CSi₄ (C2/m) / DFT-PBEsol / average DOS within approximately ±0.2 eV of the Fermi level 0.093 states/eV per atom